Calculated properties

According to DFT (r2SCAN), He in an interstitial position in InZr2N MAX phase has a binding energy of one added He atom of -2.75 eV, a volume that one added He atom takes up of 5.0 Å³ and a change of the cell's net moment with one He atom added of 0.00 μB.

At the r2SCAN+U level, a tetragonal rutile tin dioxide(210) slab shows a surface energy of 1.61 J/m2.